Relaxed structures from a DFT study of these cases:
- an N vacancy with added 2 F near the interface of pseudomorphic Al0.25Ga0.75N on GaN(0001)
- an N vacancy near the interface of pseudomorphic Al0.25Ga0.75N on GaN(0001)

They can include metastable forms and reference structures, such as a clean host or a free molecule. Learned potentials proposed many of the starting structures, and made any amorphous part.

A periodic cell (Al20F2Ga140N159, net moment 1 μB), relaxed in r2SCAN:
321
Lattice="12.7344 0 0 0 11.0283 0 0 0 25.7721" pbc="T T T"
N 3.181 1.838 0.665
N 6.365 1.84 0.712
N 9.549 1.838 0.667
N 12.732 1.84 0.712
N 1.587 4.594 0.712
N 4.775 4.594 0.711
N 7.955 4.594 0.712
N 11.142 4.594 0.712
N 3.181 7.354 0.711
N 6.365 7.353 0.666
N 9.549 7.354 0.712
N 12.732 7.351 0.666
N 1.592 10.109 0.71
N 4.772 10.108 0.71
N 7.958 10.108 0.714
N 11.138 10.109 0.713
Ga 1.595 0.922 1.334
Ga 4.769 0.922 1.333
Ga 7.962 0.922 1.336
Ga 11.135 0.922 1.336
Ga 3.182 3.67 1.334
Ga 6.366 3.676 1.346
Ga 9.549 3.67 1.336
Ga 12.732 3.676 1.348
Ga 1.585 6.436 1.335
Ga 4.779 6.437 1.333
Ga 7.952 6.436 1.335
Ga 11.145 6.436 1.335
Ga 3.182 9.191 1.345
Ga 6.365 9.184 1.337
Ga 9.548 9.19 1.348
Ga 12.732 9.185 1.333
N 1.594 0.921 3.287
N 4.777 0.92 3.286
N 7.962 0.921 3.289
N 11.142 0.921 3.291
N 0.001 3.677 3.298
N 3.186 3.675 3.288
N 6.371 3.676 3.294
N 9.553 3.675 3.29
N 1.592 6.436 3.288
N 4.781 6.437 3.285
N 7.959 6.435 3.289
N 11.144 6.435 3.289
N 0.001 9.19 3.285
N 3.186 9.194 3.293
N 6.369 9.19 3.29
N 9.551 9.191 3.297
Ga 0.002 1.838 3.924
Ga 3.188 1.837 3.92
Ga 6.37 1.838 3.924
Ga 9.551 1.839 3.926
Ga 1.595 4.597 3.921
Ga 4.78 4.598 3.917
Ga 7.962 4.597 3.924
Ga 11.143 4.597 3.924
Ga 0 7.356 3.921
Ga 3.189 7.355 3.917
Ga 6.37 7.354 3.928
Ga 9.551 7.353 3.924
Ga 1.593 10.109 3.92
Ga 4.779 10.112 3.924
Ga 7.96 10.111 3.926
Ga 11.144 10.11 3.923
N 0.004 1.838 5.883
N 3.192 1.835 5.87
N 6.373 1.84 5.88
N 9.552 1.841 5.88
N 1.6 4.599 5.88
N 4.788 4.601 5.87
N 7.966 4.599 5.879
N 11.147 4.598 5.883
N 0 7.359 5.872
N 3.196 7.36 5.869
N 6.374 7.356 5.881
N 9.554 7.354 5.88
N 1.596 10.108 5.875
N 4.782 10.113 5.879
N 7.963 10.113 5.882
N 11.145 10.109 5.878
Ga 1.603 0.917 6.502
Ga 4.783 0.921 6.514
Ga 7.962 0.921 6.517
Ga 11.141 0.917 6.505
Ga 0.006 3.678 6.507
Ga 3.203 3.673 6.488
Ga 6.376 3.678 6.511
Ga 9.553 3.677 6.51
Ga 4.783 6.437 6.508
Ga 7.964 6.436 6.514
Ga 11.146 6.439 6.507
Ga 1.599 6.451 6.487
Ga 0.004 9.195 6.511
Ga 3.191 9.195 6.511
Ga 6.372 9.193 6.515
Ga 9.553 9.192 6.515
N 3.219 3.67 8.437
N 1.604 6.468 8.435
N 1.61 0.914 8.458
N 4.784 0.924 8.472
N 7.966 0.922 8.474
N 11.138 0.913 8.461
N 0.015 3.679 8.483
N 6.382 3.677 8.47
N 9.556 3.676 8.471
N 4.785 6.438 8.464
N 7.966 6.436 8.471
N 11.148 6.441 8.468
N 0.006 9.196 8.47
N 3.195 9.2 8.47
N 6.374 9.195 8.472
N 9.554 9.19 8.476
Ga 1.65 4.629 9.008
Ga 0.007 1.805 9.055
Ga 3.194 1.843 9.099
Ga 6.375 1.84 9.107
Ga 9.555 1.839 9.108
Ga 4.794 4.601 9.095
Ga 7.966 4.601 9.105
Ga 11.134 4.608 9.076
Ga 0.008 7.359 9.095
Ga 3.2 7.363 9.095
Ga 6.375 7.358 9.103
Ga 9.553 7.354 9.108
Ga 1.6 10.109 9.105
Ga 4.786 10.117 9.106
Ga 7.962 10.114 9.108
Ga 11.147 10.106 9.105
N 1.677 4.649 10.94
N 0.003 1.812 11.026
N 3.184 1.848 11.064
N 6.374 1.837 11.068
N 9.559 1.843 11.071
N 4.798 4.606 11.052
N 7.976 4.602 11.063
N 11.158 4.594 11.077
N 9.56 7.344 11.071
N 0.004 7.351 11.059
N 3.201 7.364 11.057
N 6.377 7.36 11.06
N 1.593 10.114 11.069
N 4.785 10.119 11.066
N 7.962 10.115 11.068
N 11.15 10.107 11.066
Ga 0.075 3.688 11.334
Ga 1.599 0.923 11.701
Ga 4.78 0.925 11.705
Ga 7.964 0.921 11.71
Ga 11.142 0.914 11.698
Ga 3.213 3.688 11.685
Ga 6.38 3.678 11.684
Ga 9.551 3.675 11.712
Ga 1.609 6.446 11.664
Ga 4.79 6.439 11.697
Ga 7.959 6.436 11.705
Ga 11.153 6.436 11.703
Ga 0.005 9.188 11.705
Ga 3.194 9.198 11.685
Ga 6.372 9.194 11.705
Ga 9.551 9.19 11.685
F 0.855 3.548 13.069
N 6.365 3.66 13.633
N 1.567 6.446 13.645
N 3.194 9.186 13.638
N 9.53 9.184 13.637
N 1.63 0.915 13.677
N 4.746 0.929 13.669
N 7.993 0.94 13.675
N 11.09 0.88 13.665
N 3.298 3.639 13.666
N 9.461 3.65 13.671
N 11.161 6.449 13.677
N 4.814 6.455 13.665
N 7.915 6.452 13.674
N 0 9.131 13.674
N 6.367 9.16 13.669
Al 3.201 1.836 14.28
Ga 6.366 1.832 14.289
Al 9.549 1.842 14.289
Ga 4.834 4.604 14.298
Ga 7.888 4.599 14.297
Ga 1.829 4.677 14.308
Al 0 7.333 14.287
Ga 3.205 7.366 14.282
Al 6.362 7.365 14.277
Ga 9.51 7.383 14.298
Ga 1.607 10.068 14.294
Ga 4.779 10.11 14.29
Ga 7.949 10.118 14.29
Ga 11.118 10.056 14.291
Ga 12.718 1.557 14.406
F 11.989 3.33 14.448
Ga 10.796 4.758 14.461
N 3.175 1.826 16.173
N 9.55 1.845 16.184
N 6.357 1.874 16.248
N 1.524 4.551 16.198
N 12.716 7.344 16.177
N 3.167 7.371 16.24
N 6.352 7.353 16.171
N 1.622 10.07 16.25
N 4.733 10.084 16.247
N 7.977 10.097 16.248
N 0.01 1.792 16.316
N 4.789 4.574 16.254
N 7.892 4.579 16.257
N 9.523 7.4 16.254
N 11.096 10.074 16.251
N 11.075 4.649 16.358
Al 12.672 3.655 16.797
Ga 1.62 0.888 16.897
Ga 4.766 0.914 16.856
Ga 7.954 0.924 16.858
Ga 11.108 0.894 16.893
Ga 3.17 3.649 16.858
Al 6.343 3.67 16.864
Ga 9.491 3.662 16.913
Ga 1.562 6.429 16.856
Ga 4.771 6.433 16.858
Ga 7.93 6.438 16.865
Ga 11.119 6.489 16.92
Al 3.179 9.174 16.854
Ga 6.357 9.182 16.857
Al 9.528 9.194 16.862
Ga 12.727 9.178 16.861
N 6.349 3.672 18.75
N 12.713 3.67 18.706
N 3.174 9.18 18.741
N 9.537 9.19 18.749
N 1.625 0.926 18.836
N 4.733 0.933 18.811
N 7.979 0.936 18.813
N 11.09 0.929 18.834
N 3.164 3.632 18.805
N 9.523 3.63 18.848
N 1.543 6.442 18.804
N 4.796 6.448 18.811
N 7.912 6.45 18.818
N 6.357 9.149 18.811
N 12.726 9.149 18.815
N 11.16 6.47 18.854
Al 3.179 1.833 19.425
Ga 6.356 1.84 19.423
Al 9.533 1.829 19.438
Ga 12.724 1.843 19.411
Ga 1.561 4.579 19.409
Ga 4.763 4.589 19.419
Ga 7.929 4.593 19.437
Ga 11.135 4.59 19.415
Ga 3.172 7.35 19.418
Al 6.353 7.351 19.42
Ga 9.528 7.364 19.44
Al 12.728 7.354 19.432
Ga 1.591 10.094 19.43
Ga 4.759 10.1 19.419
Ga 7.951 10.105 19.423
Ga 11.126 10.096 19.432
N 3.178 1.837 21.307
N 9.54 1.833 21.317
N 6.356 7.35 21.304
N 12.73 7.351 21.312
N 6.358 1.873 21.376
N 12.726 1.875 21.368
N 1.546 4.571 21.364
N 4.796 4.573 21.372
N 7.912 4.576 21.385
N 11.167 4.573 21.371
N 3.173 7.385 21.371
N 9.537 7.39 21.387
N 1.617 10.085 21.38
N 4.733 10.087 21.372
N 7.982 10.088 21.376
N 11.102 10.084 21.382
Ga 1.59 0.922 21.976
Ga 4.761 0.919 21.981
Ga 7.954 0.919 21.986
Ga 11.13 0.92 21.981
Ga 3.172 3.667 21.978
Al 6.354 3.673 21.983
Ga 9.541 3.667 21.981
Al 12.724 3.673 21.979
Ga 1.578 6.431 21.98
Ga 4.772 6.434 21.979
Ga 7.939 6.436 21.987
Ga 11.141 6.434 21.979
Al 3.176 9.185 21.981
Ga 6.357 9.18 21.98
Al 9.54 9.19 21.988
Ga 12.727 9.18 21.987
N 1.621 0.938 23.929
N 4.735 0.937 23.932
N 7.987 0.938 23.936
N 11.103 0.938 23.933
N 3.176 3.635 23.93
N 9.545 3.635 23.933
N 6.359 3.674 23.87
N 12.728 3.675 23.867
N 1.552 6.45 23.931
N 4.804 6.452 23.931
N 7.917 6.452 23.937
N 11.172 6.452 23.932
N 6.361 9.149 23.932
N 12.729 9.148 23.937
N 3.179 9.187 23.868
N 9.544 9.19 23.874
Al 3.178 1.837 24.541
Ga 6.361 1.841 24.536
Al 9.546 1.837 24.544
Ga 12.729 1.841 24.535
Ga 1.581 4.59 24.535
Ga 4.772 4.592 24.535
Ga 7.949 4.591 24.535
Ga 11.141 4.592 24.535
Al 12.729 7.35 24.543
Ga 3.178 7.354 24.535
Al 6.361 7.352 24.544
Ga 9.546 7.356 24.536
Ga 1.591 10.106 24.534
Ga 4.766 10.105 24.535
Ga 7.956 10.106 24.538
Ga 11.133 10.107 24.537

A periodic cell (Al20F2Ga140N159, net moment 1 μB), relaxed in r2SCAN:
321
Lattice="12.7344 0 0 0 11.0283 0 0 0 25.7721" pbc="T T T"
N 3.182 1.838 0.666
N 6.365 1.84 0.711
N 9.549 1.838 0.664
N 12.733 1.84 0.711
N 1.588 4.594 0.711
N 4.775 4.594 0.711
N 7.956 4.594 0.71
N 11.143 4.594 0.712
N 3.182 7.354 0.712
N 6.365 7.353 0.666
N 9.549 7.354 0.71
N 12.733 7.351 0.666
N 1.592 10.109 0.713
N 4.773 10.108 0.713
N 7.958 10.108 0.71
N 11.139 10.109 0.709
Ga 1.595 0.922 1.336
Ga 4.768 0.922 1.336
Ga 7.961 0.922 1.333
Ga 11.136 0.922 1.333
Ga 3.182 3.67 1.335
Ga 6.364 3.676 1.346
Ga 9.548 3.67 1.334
Ga 12.733 3.676 1.347
Ga 1.585 6.436 1.335
Ga 4.779 6.436 1.335
Ga 7.951 6.437 1.333
Ga 11.146 6.436 1.334
Ga 3.182 9.19 1.348
Ga 6.365 9.184 1.337
Ga 9.548 9.191 1.344
Ga 12.732 9.185 1.332
N 1.589 0.921 3.29
N 4.768 0.921 3.289
N 7.953 0.92 3.286
N 11.136 0.921 3.287
N 3.178 3.675 3.289
N 6.359 3.676 3.294
N 9.544 3.675 3.287
N 12.729 3.677 3.298
N 1.586 6.434 3.288
N 4.772 6.435 3.288
N 7.949 6.437 3.284
N 11.139 6.436 3.288
N 3.179 9.191 3.297
N 6.361 9.19 3.289
N 9.544 9.194 3.292
N 12.73 9.19 3.285
Ga 3.18 1.839 3.926
Ga 6.361 1.838 3.924
Ga 9.543 1.837 3.919
Ga 12.729 1.837 3.924
Ga 1.587 4.597 3.924
Ga 4.769 4.597 3.923
Ga 7.95 4.598 3.917
Ga 11.135 4.597 3.921
Ga 3.179 7.353 3.924
Ga 6.36 7.354 3.927
Ga 9.541 7.355 3.916
Ga 12.731 7.355 3.921
Ga 1.586 10.11 3.922
Ga 4.771 10.111 3.926
Ga 7.952 10.112 3.924
Ga 11.138 10.109 3.92
N 3.178 1.841 5.88
N 6.358 1.84 5.879
N 9.538 1.835 5.87
N 12.726 1.838 5.882
N 1.583 4.598 5.883
N 4.764 4.599 5.879
N 7.942 4.601 5.869
N 11.131 4.599 5.879
N 3.176 7.354 5.879
N 6.356 7.356 5.88
N 9.535 7.36 5.869
N 12.731 7.359 5.872
N 1.585 10.109 5.877
N 4.767 10.112 5.881
N 7.948 10.113 5.879
N 11.134 10.108 5.875
Ga 1.59 0.917 6.504
Ga 4.768 0.921 6.516
Ga 7.947 0.921 6.514
Ga 11.127 0.917 6.502
Ga 3.177 3.677 6.51
Ga 6.355 3.678 6.511
Ga 9.528 3.673 6.488
Ga 12.725 3.678 6.506
Ga 1.584 6.439 6.507
Ga 4.767 6.436 6.514
Ga 7.948 6.437 6.508
Ga 11.131 6.451 6.487
Ga 3.177 9.192 6.515
Ga 6.358 9.193 6.515
Ga 9.539 9.195 6.511
Ga 12.726 9.195 6.511
N 9.512 3.67 8.437
N 11.127 6.468 8.435
N 1.593 0.913 8.46
N 4.764 0.922 8.474
N 7.947 0.924 8.471
N 11.121 0.914 8.458
N 3.175 3.676 8.471
N 6.349 3.677 8.469
N 12.716 3.679 8.483
N 1.582 6.441 8.468
N 4.765 6.436 8.471
N 7.945 6.438 8.464
N 3.177 9.19 8.476
N 6.357 9.195 8.471
N 9.536 9.2 8.47
N 12.725 9.196 8.469
Ga 11.08 4.629 9.008
Ga 3.176 1.839 9.108
Ga 6.356 1.84 9.107
Ga 9.537 1.843 9.099
Ga 12.724 1.805 9.055
Ga 1.596 4.608 9.076
Ga 4.764 4.601 9.105
Ga 7.937 4.601 9.095
Ga 3.178 7.354 9.107
Ga 6.356 7.358 9.103
Ga 9.531 7.363 9.095
Ga 12.723 7.359 9.095
Ga 1.584 10.106 9.105
Ga 4.768 10.114 9.108
Ga 7.945 10.117 9.106
Ga 11.13 10.109 9.105
N 11.053 4.649 10.94
N 12.727 1.811 11.026
N 3.171 1.843 11.071
N 6.356 1.837 11.067
N 9.546 1.847 11.064
N 1.572 4.594 11.077
N 4.754 4.602 11.063
N 7.931 4.606 11.052
N 3.17 7.344 11.071
N 6.353 7.36 11.06
N 9.529 7.364 11.057
N 12.725 7.351 11.059
N 1.58 10.107 11.065
N 4.768 10.115 11.068
N 7.945 10.119 11.065
N 11.136 10.114 11.069
Ga 12.654 3.688 11.334
Ga 1.588 0.914 11.697
Ga 4.766 0.921 11.71
Ga 7.95 0.925 11.704
Ga 11.131 0.923 11.7
Ga 3.179 3.675 11.711
Ga 6.35 3.678 11.684
Ga 9.517 3.688 11.685
Ga 1.577 6.436 11.702
Ga 4.77 6.436 11.704
Ga 7.94 6.439 11.696
Ga 11.121 6.446 11.664
Ga 3.179 9.189 11.685
Ga 6.358 9.194 11.704
Ga 9.536 9.198 11.685
Ga 12.725 9.188 11.704
F 11.875 3.548 13.068
N 6.366 3.66 13.632
N 11.165 6.446 13.644
N 3.202 9.184 13.637
N 9.538 9.185 13.637
N 1.641 0.881 13.664
N 4.737 0.94 13.675
N 7.985 0.929 13.669
N 11.101 0.915 13.676
N 9.433 3.639 13.666
N 3.269 3.65 13.671
N 1.57 6.449 13.677
N 4.816 6.452 13.673
N 7.917 6.454 13.665
N 12.732 9.131 13.673
N 6.364 9.16 13.669
Al 3.181 1.842 14.289
Ga 6.364 1.832 14.288
Al 9.53 1.836 14.279
Ga 4.842 4.599 14.297
Ga 7.897 4.604 14.297
Ga 10.902 4.676 14.307
Al 12.731 7.333 14.287
Ga 3.22 7.383 14.298
Al 6.369 7.365 14.276
Ga 9.527 7.365 14.282
Ga 1.613 10.056 14.291
Ga 4.782 10.118 14.29
Ga 7.952 10.11 14.289
Ga 11.123 10.068 14.293
Ga 0.013 1.557 14.406
F 0.741 3.331 14.448
Ga 1.934 4.757 14.46
N 3.18 1.845 16.184
N 9.555 1.826 16.172
N 6.373 1.874 16.247
N 11.206 4.551 16.198
N 0.014 7.344 16.177
N 6.379 7.353 16.171
N 9.563 7.371 16.239
N 4.753 10.097 16.248
N 7.997 10.084 16.247
N 11.108 10.07 16.249
N 12.72 1.792 16.316
N 4.838 4.579 16.256
N 7.941 4.574 16.254
N 3.207 7.4 16.253
N 1.634 10.074 16.25
N 1.655 4.649 16.357
Al 0.058 3.655 16.796
Ga 1.622 0.894 16.892
Ga 4.776 0.924 16.858
Ga 7.964 0.914 16.856
Ga 11.11 0.888 16.897
Ga 9.56 3.649 16.858
Ga 3.239 3.662 16.913
Al 6.387 3.67 16.864
Ga 4.8 6.438 16.865
Ga 7.959 6.433 16.858
Ga 11.168 6.429 16.855
Ga 1.611 6.489 16.919
Ga 0.003 9.178 16.86
Al 3.202 9.194 16.861
Ga 6.373 9.182 16.856
Al 9.551 9.174 16.853
N 0.018 3.67 18.705
N 6.381 3.672 18.749
N 3.194 9.19 18.748
N 9.556 9.18 18.741
N 1.64 0.929 18.834
N 4.751 0.936 18.813
N 7.998 0.933 18.81
N 11.105 0.926 18.836
N 3.208 3.63 18.848
N 9.566 3.632 18.805
N 4.818 6.45 18.817
N 7.934 6.448 18.81
N 11.188 6.442 18.803
N 0.004 9.149 18.814
N 6.374 9.149 18.811
N 1.57 6.469 18.853
Ga 0.006 1.843 19.41
Al 3.198 1.829 19.438
Ga 6.375 1.84 19.423
Al 9.552 1.833 19.425
Ga 1.595 4.59 19.414
Ga 4.802 4.593 19.436
Ga 7.967 4.589 19.419
Ga 11.17 4.579 19.409
Ga 9.559 7.35 19.418
Al 0.003 7.354 19.431
Ga 3.202 7.364 19.439
Al 6.377 7.351 19.419
Ga 1.605 10.096 19.431
Ga 4.78 10.105 19.423
Ga 7.972 10.1 19.418
Ga 11.139 10.094 19.43
N 3.191 1.833 21.317
N 9.552 1.837 21.306
N 0 7.351 21.311
N 6.374 7.35 21.304
N 0.005 1.875 21.367
N 6.372 1.873 21.376
N 1.563 4.573 21.37
N 4.818 4.576 21.384
N 7.934 4.573 21.372
N 11.185 4.571 21.364
N 3.193 7.39 21.387
N 9.557 7.385 21.37
N 1.629 10.085 21.381
N 4.748 10.088 21.376
N 7.998 10.087 21.372
N 11.113 10.085 21.38
Ga 1.601 0.92 21.98
Ga 4.776 0.919 21.986
Ga 7.97 0.919 21.981
Ga 11.14 0.922 21.976
Al 0.006 3.673 21.978
Ga 3.189 3.667 21.98
Al 6.376 3.673 21.983
Ga 9.558 3.667 21.978
Ga 1.59 6.434 21.978
Ga 4.791 6.437 21.987
Ga 7.958 6.434 21.978
Ga 11.153 6.431 21.98
Ga 0.003 9.18 21.987
Al 3.19 9.19 21.987
Ga 6.373 9.18 21.98
Al 9.554 9.185 21.98
N 1.627 0.938 23.932
N 4.743 0.937 23.936
N 7.996 0.937 23.932
N 11.11 0.938 23.929
N 3.186 3.635 23.932
N 9.554 3.635 23.93
N 0.002 3.675 23.867
N 6.371 3.674 23.87
N 11.179 6.45 23.931
N 1.559 6.452 23.931
N 4.813 6.452 23.936
N 7.926 6.452 23.93
N 0.002 9.148 23.936
N 6.369 9.149 23.931
N 3.186 9.19 23.873
N 9.552 9.187 23.868
Ga 0.001 1.841 24.534
Al 3.185 1.837 24.543
Ga 6.37 1.841 24.536
Al 9.553 1.837 24.541
Ga 1.59 4.591 24.534
Ga 4.782 4.591 24.535
Ga 7.958 4.592 24.534
Ga 11.149 4.59 24.535
Al 0.001 7.35 24.543
Ga 3.185 7.356 24.535
Al 6.37 7.352 24.544
Ga 9.553 7.354 24.534
Ga 1.597 10.107 24.537
Ga 4.774 10.106 24.538
Ga 7.964 10.105 24.534
Ga 11.139 10.106 24.533

A periodic cell (Al20F2Ga140N159, charge +1), relaxed in r2SCAN:
321
Lattice="12.7344 0 0 0 11.0283 0 0 0 25.7721" pbc="T T T"
N 0.001 1.841 0.717
N 3.184 1.839 0.671
N 6.367 1.841 0.716
N 9.551 1.839 0.67
N 1.59 4.595 0.717
N 4.777 4.595 0.716
N 7.958 4.595 0.715
N 11.145 4.595 0.717
N 0 7.352 0.672
N 3.184 7.355 0.716
N 6.367 7.354 0.67
N 9.551 7.355 0.715
N 1.594 10.11 0.717
N 4.774 10.109 0.717
N 7.96 10.109 0.716
N 11.141 10.11 0.715
Ga 1.597 0.923 1.339
Ga 4.77 0.923 1.338
Ga 7.963 0.923 1.337
Ga 11.138 0.923 1.337
Ga 3.184 3.671 1.339
Ga 6.366 3.677 1.348
Ga 9.551 3.671 1.337
Ga 1.587 6.437 1.338
Ga 4.781 6.437 1.337
Ga 7.953 6.438 1.335
Ga 11.147 6.437 1.338
Ga 0 9.186 1.336
Ga 6.367 9.185 1.339
Ga 9.55 9.192 1.348
Ga 0 3.677 1.351
Ga 3.184 9.191 1.35
N 1.591 0.923 3.296
N 4.771 0.923 3.294
N 7.956 0.923 3.292
N 11.14 0.923 3.294
N 3.18 3.677 3.295
N 6.363 3.678 3.298
N 9.547 3.677 3.294
N 12.732 3.679 3.304
N 1.589 6.437 3.294
N 4.775 6.438 3.292
N 7.952 6.439 3.29
N 11.141 6.438 3.294
N 3.181 9.194 3.302
N 6.364 9.192 3.294
N 9.548 9.196 3.299
N 12.732 9.194 3.292
Ga 3.182 1.84 3.929
Ga 6.364 1.841 3.925
Ga 9.547 1.838 3.924
Ga 12.732 1.84 3.927
Ga 1.59 4.599 3.927
Ga 4.772 4.6 3.924
Ga 7.953 4.601 3.919
Ga 11.139 4.599 3.924
Ga -0.001 7.358 3.923
Ga 3.182 7.356 3.925
Ga 6.363 7.357 3.929
Ga 9.544 7.358 3.92
Ga 1.589 10.113 3.928
Ga 4.774 10.114 3.928
Ga 7.954 10.114 3.926
Ga 11.141 10.113 3.925
N 3.179 1.841 5.886
N 6.361 1.843 5.883
N 9.545 1.837 5.878
N 12.73 1.843 5.89
N 1.588 4.601 5.888
N 4.77 4.602 5.881
N 7.947 4.604 5.873
N 11.135 4.602 5.886
N 3.181 7.359 5.882
N 6.36 7.359 5.884
N 9.539 7.363 5.875
N 12.732 7.363 5.877
N 1.587 10.115 5.887
N 4.771 10.116 5.886
N 7.952 10.116 5.883
N 11.139 10.114 5.884
Ga 1.59 0.922 6.514
Ga 4.771 0.924 6.517
Ga 7.951 0.924 6.514
Ga 11.135 0.922 6.511
Ga 3.184 3.679 6.507
Ga 6.36 3.682 6.511
Ga 9.532 3.676 6.489
Ga 12.729 3.682 6.51
Ga 1.587 6.446 6.505
Ga 4.77 6.439 6.514
Ga 7.952 6.44 6.509
Ga 11.134 6.454 6.491
Ga 3.181 9.196 6.516
Ga 6.361 9.196 6.516
Ga 9.543 9.2 6.513
Ga 12.729 9.198 6.516
N 9.516 3.672 8.439
N 11.129 6.469 8.442
N 1.589 0.922 8.478
N 4.768 0.925 8.477
N 7.95 0.927 8.473
N 11.134 0.924 8.475
N 3.187 3.676 8.465
N 6.356 3.681 8.471
N 12.724 3.688 8.489
N 4.768 6.44 8.472
N 7.949 6.442 8.467
N 1.586 6.452 8.464
N 3.18 9.197 8.478
N 6.36 9.198 8.474
N 9.541 9.207 8.474
N 12.727 9.198 8.477
Ga 11.085 4.63 9.011
Ga 3.18 1.842 9.109
Ga 6.36 1.844 9.106
Ga 9.54 1.844 9.097
Ga 12.729 1.827 9.081
Ga 1.614 4.618 9.061
Ga 4.772 4.604 9.102
Ga 7.943 4.606 9.094
Ga 3.181 7.36 9.106
Ga 6.359 7.362 9.103
Ga 9.535 7.369 9.096
Ga 12.725 7.359 9.101
Ga 1.587 10.11 9.108
Ga 4.772 10.117 9.109
Ga 7.947 10.121 9.106
Ga 11.136 10.114 9.108
N 11.055 4.644 10.944
N 1.609 4.61 11.035
N 3.175 1.842 11.073
N 6.361 1.843 11.066
N 9.55 1.846 11.062
N 12.732 1.855 11.086
N 4.768 4.604 11.061
N 7.944 4.61 11.056
N 3.175 7.35 11.068
N 12.724 7.349 11.067
N 6.357 7.364 11.06
N 9.53 7.375 11.055
N 1.583 10.111 11.066
N 4.772 10.118 11.069
N 7.946 10.127 11.065
N 11.144 10.122 11.073
Ga 12.684 3.738 11.349
Ga 1.598 0.912 11.714
Ga 4.773 0.924 11.71
Ga 7.954 0.931 11.705
Ga 11.135 0.929 11.704
Ga 3.189 3.678 11.698
Ga 6.361 3.682 11.682
Ga 9.531 3.688 11.665
Ga 1.584 6.437 11.704
Ga 4.774 6.439 11.702
Ga 7.945 6.448 11.696
Ga 11.114 6.457 11.689
Ga 3.185 9.191 11.686
Ga 6.362 9.198 11.706
Ga 9.536 9.21 11.684
Ga 12.73 9.189 11.706
F 12.395 4.504 13.082
N 6.394 3.671 13.632
N 9.557 3.651 13.642
N 3.221 9.162 13.635
N 9.521 9.231 13.634
N 1.674 0.825 13.67
N 4.751 0.942 13.673
N 11.124 0.932 13.675
N 8.003 0.96 13.668
N 3.256 3.646 13.66
N 4.819 6.446 13.667
N 1.572 6.459 13.678
N 7.917 6.459 13.663
N 11.097 6.57 13.669
N 0.002 9.148 13.673
N 6.372 9.165 13.669
Al 3.185 1.831 14.286
Ga 6.374 1.841 14.289
Al 9.564 1.849 14.286
F 0.722 3.165 14.343
Ga 4.839 4.596 14.289
Ga 7.945 4.605 14.282
Ga 10.936 4.778 14.313
Ga 3.22 7.359 14.298
Al 6.366 7.363 14.275
Ga 9.49 7.422 14.298
Al 12.721 7.355 14.283
Ga 1.639 10.022 14.297
Ga 4.787 10.116 14.291
Ga 7.945 10.14 14.293
Ga 11.121 10.068 14.295
Ga 1.846 4.709 14.399
Ga 0.045 1.444 14.453
N 3.181 1.835 16.18
N 9.563 1.83 16.174
N 6.374 1.873 16.244
N 4.832 4.573 16.245
N 7.951 4.572 16.237
N 11.21 4.565 16.196
N 0.011 7.345 16.174
N 6.376 7.351 16.169
N 4.752 10.091 16.246
N 7.994 10.092 16.247
N 11.108 10.069 16.248
N 12.724 1.768 16.34
N 1.617 4.614 16.301
N 3.202 7.385 16.251
N 9.55 7.383 16.251
N 1.638 10.062 16.254
Al 0.041 3.638 16.806
Ga 1.634 0.88 16.909
Ga 4.779 0.92 16.858
Ga 7.966 0.921 16.86
Ga 11.106 0.88 16.914
Ga 3.224 3.658 16.889
Al 6.388 3.671 16.855
Ga 9.566 3.654 16.858
Ga 4.797 6.431 16.863
Ga 7.955 6.432 16.859
Ga 11.162 6.443 16.861
Ga 1.602 6.463 16.896
Ga 0.004 9.175 16.866
Al 3.204 9.18 16.864
Ga 6.373 9.181 16.858
Al 9.545 9.181 16.863
N 0.012 3.664 18.707
N 6.381 3.672 18.741
N 3.194 9.183 18.749
N 9.555 9.182 18.747
N 1.643 0.922 18.842
N 4.752 0.934 18.811
N 7.998 0.935 18.811
N 11.103 0.921 18.846
N 3.201 3.629 18.828
N 9.567 3.633 18.802
N 4.818 6.446 18.813
N 7.932 6.445 18.809
N 11.184 6.442 18.804
N 1.567 6.456 18.833
N 0.004 9.146 18.816
N 6.374 9.147 18.81
Ga 0.007 1.837 19.418
Al 3.2 1.83 19.437
Ga 6.375 1.841 19.423
Al 9.551 1.834 19.431
Ga 1.593 4.584 19.415
Ga 4.798 4.589 19.43
Ga 7.965 4.587 19.421
Ga 11.168 4.58 19.414
Al 0.005 7.348 19.429
Al 6.375 7.348 19.42
Ga 9.555 7.35 19.421
Ga 3.198 7.355 19.434
Ga 1.607 10.089 19.438
Ga 4.779 10.102 19.425
Ga 7.97 10.102 19.424
Ga 11.139 10.09 19.44
N 3.192 1.834 21.316
N 9.553 1.838 21.311
N 0.003 7.348 21.309
N 6.374 7.349 21.304
N 0.006 1.873 21.371
N 6.373 1.873 21.375
N 1.564 4.57 21.369
N 4.817 4.574 21.378
N 7.934 4.572 21.372
N 11.185 4.571 21.366
N 3.192 7.386 21.382
N 9.557 7.385 21.372
N 1.629 10.082 21.385
N 4.748 10.087 21.376
N 7.997 10.088 21.375
N 11.115 10.083 21.386
Ga 1.603 0.919 21.983
Ga 4.777 0.919 21.988
Ga 7.969 0.92 21.985
Ga 11.141 0.92 21.982
Al 0.007 3.671 21.982
Ga 3.19 3.666 21.983
Al 6.375 3.672 21.983
Ga 9.558 3.667 21.983
Ga 1.59 6.431 21.981
Ga 4.79 6.434 21.986
Ga 7.958 6.433 21.981
Ga 11.153 6.431 21.982
Ga 0.004 9.176 21.991
Al 3.191 9.186 21.988
Ga 6.373 9.179 21.983
Al 9.554 9.185 21.985
N 1.629 0.938 23.936
N 4.744 0.937 23.938
N 7.997 0.937 23.936
N 11.111 0.938 23.934
N 3.186 3.635 23.935
N 9.555 3.636 23.934
N 0.003 3.675 23.871
N 6.371 3.674 23.872
N 1.56 6.451 23.934
N 4.814 6.452 23.936
N 7.927 6.451 23.933
N 11.18 6.45 23.934
N 0.003 9.148 23.94
N 6.37 9.149 23.934
N 3.187 9.189 23.876
N 9.552 9.187 23.873
Ga 0.003 1.841 24.538
Al 3.186 1.837 24.546
Ga 6.37 1.841 24.539
Al 9.554 1.837 24.546
Ga 1.591 4.591 24.538
Ga 4.782 4.591 24.538
Ga 7.958 4.592 24.537
Ga 11.15 4.591 24.539
Al 0.003 7.349 24.547
Ga 3.186 7.355 24.538
Al 6.37 7.351 24.546
Ga 9.553 7.354 24.538
Ga 1.599 10.106 24.54
Ga 4.775 10.105 24.54
Ga 7.965 10.105 24.538
Ga 11.14 10.106 24.538
